| compound | space group | case | functional | remark | result |
|---|---|---|---|---|---|
| Al5Ag3 | P2/m, No. 10 | neutral Vac_Al defect (next to 4 Ag and 8 Al), 32-atom cell | r²SCAN | - | density of states within about 0.4 eV of the Fermi energy 0.322 states/eV per atom |
| ordered PtS0.4Se0.6Te | P3m1, No. 156 | - | MS-PBEl | - | density of states within about 0.4 eV of the Fermi energy 0.306 states/eV per atom |
| CoGa3Zr8 | P422, No. 89 | - | TM | - | density of states within about 0.4 eV of the Fermi energy 1.240 states/eV per atom |
| Rh2Lu Laves phase | - | - | r²SCAN+SOC | - | density of states within about 0.4 eV of the Fermi energy 0.679 states/eV per atom |
| Al6Cu | I4/mmm, No. 139 | Co_Cu defect, 1 in 5 | SOGGA11 | - | density of states within about 0.4 eV of the Fermi energy 0.358 states/eV per atom |
| BaInAuGe2 | I4mm | - | r²SCAN+SOC | - | density of states within about 0.4 eV of the Fermi energy 0.348 states/eV per atom |
| Ga5InAg | P4/mmm, No. 123 | Mg_Ag defect, 1 in 8 | r²SCAN | - | density of states within about 0.4 eV of the Fermi energy 0.349 states/eV per atom |
| WAs2 | C2/m | - | rev-vdW-DF2 | - | density of states within about 0.4 eV of the Fermi energy 0.417 states/eV per atom |
| CaPtIn5 | P4/mmm | Fe substituting for Pt, 1 in 4 | r²SCAN+rVV10 | - | density of states within about 0.4 eV of the Fermi energy 0.347 states/eV per atom; spin polarization near the Fermi level -7.12 %; cell spin magnetic moment 2.223 μ_B; largest local magnetic moment (spin contribution) 2.557 μ_B |
| BaSr2InO | P4/mmm | - | PBEsol | - | density of states within about 0.4 eV of the Fermi energy 0.658 states/eV per atom |
| Mo2WNbSe8 | Imm2, No. 44 | neutral Mo_Se defect (site 4 of 4), 24-atom cell | HSE06 | - | density of states within about 0.4 eV of the Fermi energy 0.049 states/eV per atom |
| BiMg8 | I4/mmm, No. 139 | neutral Vac_Bi defect, 72-atom cell | HISS | - | density of states within about 0.4 eV of the Fermi energy 0.349 states/eV per atom |
| AlB2-type ScB2 | P6/mmm, No. 191 | Ga_B defect, 1 in 16 | AM05 | - | density of states within about 0.4 eV of the Fermi energy 0.319 states/eV per atom |
| Pd5Al3 | Pbam | - | vdW-DF3-opt1 | - | density of states within about 0.4 eV of the Fermi energy 0.334 states/eV per atom |
| famatinite-type Cu3AsSe4 | - | Ir_Cu defect (site 2 of 2), 1 in 12 | HSE06 | - | density of states within about 0.4 eV of the Fermi energy 0.198 states/eV per atom |
| WSnS4 | Cm | Fe substituting for W, 1 in 6 | r²SCAN+rVV10 | - | density of states within about 0.4 eV of the Fermi energy 0.288 states/eV per atom; spin polarization near the Fermi level 0.72 %; cell spin magnetic moment 0.366 μ_B; largest local magnetic moment (spin contribution) 1.906 μ_B |
| SnGa3V12 | Pmmm, No. 47 | neutral vanadium on the gallium site (site 1 of 2), 32-atom cell | r²SCAN+SOC | - | density of states within about 0.4 eV of the Fermi energy 1.218 states/eV per atom |
| Ba2MoCrO6 | Fm-3m | - | r²SCAN+rVV10 | doubtful | density of states within about 0.4 eV of the Fermi energy 0.248 states/eV per atom; spin polarization near the Fermi level -99.17 %; largest local magnetic moment (spin contribution) 2.375 μ_B |
| AlTa2C MAX phase | P63/mmc, No. 194 | In_Ta defect, 1 in 16 | vdW-DF3-opt1 | - | density of states within about 0.4 eV of the Fermi energy 0.309 states/eV per atom |
| ReMo3Se8 | Imm2, No. 44 | As_Se defect (site 4 of 4), 1 in 16 | r²SCAN | - | density of states within about 0.4 eV of the Fermi energy 0.203 states/eV per atom |
| IrSr5Ba4 | I4/mmm, No. 139 | neutral Vac_Ba defect, 30-atom cell | HISS | - | density of states within about 0.4 eV of the Fermi energy 0.924 states/eV per atom |
| Ga5Zn3 | R-3m, No. 166 | - | r²SCAN | doubtful | density of states within about 0.4 eV of the Fermi energy 0.346 states/eV per atom |
| VTi7Si8 | Pmmm, No. 47 | - | PBEsol | - | density of states within about 0.4 eV of the Fermi energy 0.618 states/eV per atom; arithmetic mean of the Voigt and Reuss shear moduli 53.43 GPa; Hill Young's modulus EH 143.1 GPa; ν_VRH 0.339 |
| Al4NiPt2Ru | I4/mmm, No. 139 | - | LDA | - | density of states within about 0.4 eV of the Fermi energy 0.339 states/eV per atom |